According to hybrid DFT (HSE06), monoclinic lutetium scandium tantalum oxide (LuScTa2O8) (space group P2) has a theoretical E_gap of 5.8 eV.

At the vdW-DF2 level, orthorhombic intermetallic Lu2Pt (space group Pnma) shows an electronic density of states near the Fermi level (within about 0.4 eV) of 0.874 states/eV per atom.

According to DFT (PBEsol), monoclinic TiSiGe (space group P2/c) (-1.5% isotropic strain within the (010) plane) has an atomic volume of 14 Å³ per atom.

At the DFT (r2SCAN) level, cubic intermetallic MgPt2 (space group Fd-3m) shows an electronic density of states near the Fermi level (within about 0.2 eV) of 0.640 states/eV per atom.